First-principles data

Bi2 S1 Se1 Te1 [R3m], ultrathin sheet, 1 layer | DFT-LDA (remark: doubtful) | VBM depth below vacuum: 6.0 eV
R8 germanium | DFT (PBEsol) | a-axis length: 9.858 Å | unit-cell parameter c: 5.867 Å
ordered Ta₀.₇₅Nb₀.₂₅S₂ [C2/m], neutral niobium-on-tantalum antisite (Nb_{Ta}) (site 1 of 2), 24-atom cell | PBE+D3(BJ) | mean outward relaxation of the nearest neighbours around the defect: 0.008 Å | maximum displacement of a host atom from its unrelaxed position: 0.009 Å
NiAgIn3 [P3m1], (11-20) surface, 7.0 Å film | DFT (PBE) | density of states within about 0.2 eV of the Fermi energy: 0.479 states/eV per atom
phenacite-type germanium nitride (0001) surface, 6.2 Å film | DFT (PBE) | VBM depth below vacuum: 6.2 eV
Bi3 Cu4 S8 Sb1 [Pm] | r2SCAN meta-GGA | hole effective mass (harmonic mean over directions): 1.389 m0 | mixing energy relative to CuBiS₂ and CuSbS₂ in the Pnma structure: 1.453 meV/atom
Mn1 P1 S2 Se1, ultrathin sheet | DFT (PBEsol) (remark: not the ground state) | workfunction: 5.0 eV
β-lead(II) oxide [Pbcm], ultrathin sheet, 2 layers | PBE+D3(BJ) | energy of cleavage: 0.4 J m-2